VNi2Ga [P4/mmm, No. 123] was studied in PET-OMat-S (machine-learned potential), where its heat of formation equals -0.3 eV/atom.
GdKO2 [R-3m, No. 166] was studied in SevenNet-0 (machine-learned potential), where its heat of formation equals -2.5 eV/atom.
Within SevenNet-0+D3(BJ) (machine-learned potential), Cs4H4TeSSe2 [Cm, No. 8] is found to have a heat of formation of -0.7 eV/atom.
Within r²SCAN, Sc2TiPt3 [Immm] is found to have a heat of formation of -1.2 eV/atom.
Hf2TiRu3Fe3Sn3 [Imm2, No. 44] was studied in SevenNet-0 (machine-learned potential), where its heat of formation equals -0.4 eV/atom.
GeNb3C3Sn [Amm2] was studied in DFT-LDA, where its heat of formation equals 0.4 eV/atom.
LaRhBiO6 [P312, No. 149] was studied in r2SCAN+rVV10, where its heat of formation equals -1.8 eV/atom.
Within r²SCAN, Mg2KInS4 [I-42m, No. 121] is found to have a heat of formation of -1.3 eV/atom.
Within MACE-MPA-0 (machine-learned potential), Mg5TiGa2 [C222] is found to have a heat of formation of 0.0 eV/atom.
LaNi4Ga [Cmmm, No. 65] was studied in LAK (remark: doubtful: it includes the strain energy of another functional's geometry), where its heat of formation equals -0.3 eV/atom.
Zr3Mo3N4 [R32, No. 155] was studied in SG4, where its heat of formation equals -1.0 eV/atom.
In the lab, ZnSnP2 (I-42d) shows a formation enthalpy of -86.6 kJ/mol. chalcopyrite zinc tin diphosphide was studied in PET-MAD-S 1.6 (machine-learned potential), where its heat of formation equals -0.3 eV/atom.
MgCaS2 [R-3m, No. 166] was studied in MACE-MPA-0 (machine-learned potential), where its heat of formation equals -1.8 eV/atom.
Ga2Al2N3P [Cmm2, No. 35] was studied in HSE, where its heat of formation equals -0.7 eV/atom.
Within GGA-PBEsol, Nb2MoRu [P4/mmm, No. 123] is found to have a heat of formation of -0.2 eV/atom.
CdSn2Se2Te [P3m1, No. 156] was studied in GGA-PBEsol, where its heat of formation equals -0.4 eV/atom.
NiCuAl [Imma, No. 74] was studied in GGA-PBEsol, where its heat of formation equals -0.1 eV/atom.
In experiments on TaSi2 (P6222), the formation enthalpy is -0.4122 eV/atom (298 K). tantalum disilicide [Cmcm, No. 63] was studied in vdW-DF-cx, where its heat of formation equals -0.3 eV/atom.
Within TM, RbYIn2F6 [R3, No. 146] (remark: doubtful: it includes the strain energy of another functional's geometry) is found to have a heat of formation of -2.8 eV/atom.
WMoRu4Ir2 [Amm2] was studied in PET-OMAD-S (machine-learned potential), where its heat of formation equals -0.2 eV/atom.
Within r²SCAN, Li2NaZnF6 [I4/m, No. 87] is found to have a heat of formation of -2.4 eV/atom.
Within r2SCAN+rVV10, Ba2HFI2 [P-4m2, No. 115] is found to have a heat of formation of -2.5 eV/atom.
ordered BaScAgTe2.5Se0.5 [Amm2, No. 38] was studied in SG4, where its heat of formation equals -1.2 eV/atom.
Pb2CdO2I2 [C2/m] was studied in rVV10, where its heat of formation equals -1.2 eV/atom.
ordered MoGe0.25Si1.75 [Pmm2, No. 25] was studied in r²SCAN, where its heat of formation equals -0.4 eV/atom.
SrK2S2 [P-3m1, No. 164] was studied in rev-vdW-DF2, where its heat of formation equals -1.6 eV/atom.
Within HSE, MgGe2O5 [Cmcm, No. 63] is found to have a heat of formation of -1.9 eV/atom.
Within SOGGA, WTaPd4 [P4/mmm, No. 123] is found to have a heat of formation of -0.2 eV/atom.
Within MS2, InPS3 [Immm, No. 71] (remark: doubtful: it includes the strain energy of another functional's geometry) is found to have a heat of formation of -0.3 eV/atom.
Experimentally, Ag2ZnGeS4 (phase not stated) has a formation enthalpy of -449.2 kJ/mol (298 K). Ag2ZnGeS4 [Pc, No. 7] was studied in PBEsol+D3(BJ), where its heat of formation equals -0.5 eV/atom.
HfNb3CN3 [P3m1, No. 156] was studied in SevenNet-l3i5 (machine-learned potential), where its heat of formation equals -1.1 eV/atom.
Within r²SCAN, CaMgSi [F-43m] is found to have a heat of formation of -0.4 eV/atom.